According to PET-MAD-S 1.6 (machine-learned potential), BaInGa₃ [I-4m2, no. 119] ((001) in-plane biaxial strain of +3%, no out-of-plane cell relaxation) has an energy relative to the unstrained cell of 13.42 meV/atom and a mean in-plane stress, positive in tension of 2.785 GPa.
At the GGA-PBEsol level, CsCuC₂ [P4/mmm, no. 123] shows an electron effective mass of 0.44 electron masses.
At the PET-OMat-S (machine-learned potential) level, Sc₃NiCu₂ [Cmmm, no. 65] ((001) in-plane biaxial strain of +1.5%) shows a volume of 16.9 Å³ per atom.
According to PET-OMat-S+D3(BJ) (machine-learned potential), ordered Mg₀.₅Cd₁.₅GeO₄ [R-3m, no. 166] has an elastic constant C44 of 55.45 GPa, a Poisson's ratio (Hill average) of 0.329, a longitudinal speed of sound in a polycrystal of 5.984 km/s, a transverse speed of sound in a polycrystal of 3.020 km/s and an elastic Debye temperature of 437.9 K.
According to GGA-PBEsol, ordered TiTaSi₀.₂₅Ge₀.₇₅ [Amm2, no. 38] has a lowest optical phonon at the zone centre (negative if imaginary) of -47.16 cm⁻¹.
According to SevenNet-0+D3(BJ) (machine-learned potential), Rb₃Al₂GaBi₃H₃ [R3, no. 146] (ε = +3% along [1-100], all other strain components zero) has an energy relative to the unstrained cell of 3.003 meV/atom and a uniaxial stress, positive in tension of 1.121 GPa.
At the r2SCAN+D3(BJ) level, BiSbSTe₂ [Cm, no. 8] (+1% axial strain in the [010] direction) shows an energy relative to the unstrained cell of 0.584 meV/atom and a uniaxial stress, positive in tension of 0.610 GPa.
According to MACE-MPA-0 (machine-learned potential), TiNiSi [P-62m] has a formation energy of -0.80 eV per atom.
According to r²SCAN, Mo₂RhPt [Pmmm, no. 47] has a formation energy of -0.26 eV per atom.
According to GGA-PBEsol, Cd₃Hg₃Se₂Te₃S [Cm, no. 8] has a shear modulus (Hill average) of 13.71 GPa, a Young's modulus (Hill average) of 37.44 GPa, a highest zone-centre vibration of the computed cell of 235.7 cm⁻¹, an energy of mixing from Cd3Hg3Se2Te4 and Cd3Hg3Se2S4 in the Cm structure of 10.74 meV/atom, a Poisson's ratio (Hill average) of 0.365 and a longitudinal speed of sound in a polycrystal of 3.078 km/s.
According to HSE, Pd7Cd [Fm-3m] has a density of states within about 0.2 eV of the Fermi level of 1.114 states/eV per atom.
At the r²SCAN level, B6P2AsSb3 [P3m1] (remark: without LO-TO splitting) shows a highest zone-center phonon of 756 cm⁻¹.
According to GLLB-SC, SrMgNI [P-6m2, no. 187] has a calculated band gap of 3.06 eV.
According to GFN1-xTB (tight binding), InAl₃BAs₅ [R3m, no. 160] has a volume of 20.7 Å³ per atom.
At the GGA-PBEsol level, Ga₂O₃ [R3m, no. 160] (remark: without LO-TO splitting) shows a highest zone-center phonon of 699 cm⁻¹. Experiment gives Ga2O3 (β, C2/m) a highest zone-centre phonon of 766.7 cm⁻¹ (298 K, Ag(10), highest Raman-active mode).
According to HSEsol+SOC, Zr₅Ni₃ [P4/mmm, no. 123] (same cell size and shape as Ti₅Ni₃) has a density of states within about 0.2 eV of the Fermi level of 0.603 states/eV per atom.